First-principles data

| crystal | symmetry | system | theory | result |
|---|---|---|---|---|
| Hg2Cd4S3Se3 | P3m1 | +1.6% biaxial strain in the (0001) plane, other dimensions held | MVS | theoretical smallest direct gap 1.235 eV |
| In2CS | I-42d | - | HSE06 | theoretical smallest direct gap 1.548 eV; median energy of the optical transitions 5.915 eV |
| Ge₂Bi₂Se₅ | - | 2D slab, +0.5% biaxial strain in its plane | TPSS | theoretical smallest direct gap 0.848 eV |
| ScSbSe3 | - | sheet | HSE06 | theoretical smallest direct gap 1.871 eV |